DFT results

We ran LC-ωPBE-D3(BJ)/SMD//B3LYP-D4 on the oxidative attack of H₂O₂ on the Ge–Ge bond of the SiGe model cluster Ge(SiH₃)₂(OH)-GeH₃ in aqueous solution (3 further explicit waters, etchant at 1 mol/L, one-step oxidation) (remark: this method missed its lab check) and found that its ΔG‡ relative to separated reactants for 2 Ge-O bonds forming, Ge-Ge bond breaking and O-O bond breaking, 25 °C is 169.3 kJ/mol.
We ran PBE0-D3(BJ)/SMD//B3LYP-D4 on acid-assisted (H₃O⁺) Si–N bond breaking by H2O at SiF₂-NH in the Si3N4 model ring SiF₂NH(SiH₂NH) in aqueous medium (3 further explicit waters, etchant at 1 mol/L, direct path with no adduct) (remark: this method missed its lab check; no saddle was found, so a constrained structure stands in for it) and found that its Gibbs free energy of the transition state (Si–O formation, Si–N cleavage and H transfer) relative to the separated reactants at 25 °C is 40.3 kJ/mol.
We ran r2SCAN-D4/SMD//B3LYP-D4 on the Zr-O hydrolysis step in acidic wet etching of ZrO₂ (modeled by the Zr(OH)₃-OZr(OH)₃ cluster) with aqueous H₃O⁺ (1 further explicit water, etchant at 1 mol/L, hydrolysis) (remark: this method missed its lab check; includes the metal's uptake of water; the metal may hold too few waters; with so few waters the separated reactants lie too high, so the etchant seems too reactive; forms with a further bridge, which can be much lower, were left out) and found that its free energy barrier to Zr–O bond breaking measured from the isolated reactants at 25 °C is -17.9 kJ/mol and its G_rel of the product complex (25 °C, reference: infinitely separated reactants) is -20.3 kJ/mol.
We ran r2SCAN-D4/SMD//B3LYP-D4 on the Zr-O cleavage reaction in the wet etch of Zr silicate by aqueous OH⁻ (model cluster Zr(OSiH₃)₂(OH)-OSiH₃) (3 further explicit waters, etchant at 1 mol/L, hydrolysis) (remark: this method missed its lab check; the vibrations don't confirm a saddle; includes the metal's uptake of water; the metal may hold too few waters; forms with a further bridge, which can be much lower, were left out) and found that its free energy barrier to Zr–O bond breaking measured from the isolated reactants at 25 °C is -14.1 kJ/mol.
When the aqueous cleavage of the Ti-N bond of Ti(OH)3-NHTi(OH)3 (a cluster model of the oxidised surface of a nitride of Ti) by water (3 further explicit waters, in pure water, hydrolysis) is calculated with PBE0-D3(BJ)/SMD//B3LYP-D4 (remark: this method missed its lab check; includes the metal's uptake of water; the metal may hold too few waters; forms with a further bridge, which can be much lower, were left out), the free energy barrier to Ti–N bond breaking measured from the isolated reactants at 25 °C is 5.6 kJ/mol and the G_rel of the product complex (25 °C, reference: infinitely separated reactants) is -67.4 kJ/mol.
We ran r2SCAN-D4/SMD//B3LYP-D4 on hydrolysis of the Y–O bond in the Y₂O₃ cluster model Y(OH)F(H₂O)-OY(OH)₂(H₂O) by H2O in aqueous solution (3 further explicit waters, in pure water, hydrolysis) (remark: this method missed its lab check; includes the metal's uptake of water; the metal may hold too few waters; forms with a further bridge, which can be much lower, were left out) and found that its free energy barrier to Y–O bond breaking measured from the isolated reactants at 25 °C is -49.5 kJ/mol and its G_rel of the product complex (25 °C, reference: infinitely separated reactants) is -62.5 kJ/mol.
We ran ωB97M-V/C-PCM//B3LYP-D4 on the aqueous cleavage of the Sn-O bond of Sn(CH3)2(OH)-OSn(OH)2CH3 (a cluster model of a tin-oxo resist) by water (3 further explicit waters, in pure water, hydrolysis) (remark: this method missed its lab check; no saddle was found, so a constrained structure stands in for it; includes the metal's uptake of water; the metal may hold too few waters; forms with a further bridge, which can be much lower, were left out) and found that its free energy barrier to Sn–O bond breaking measured from the isolated reactants at 25 °C is 25.0 kJ/mol.